DFT results

| formula | space group | theory | remark | ΔEad(H2O) − ΔEad(NH3) from DFT with r²SCAN [eV] |
|---|---|---|---|---|
| ScW2 | Fd-3m | r2SCAN | +0.38 eV on another face | 0.074 |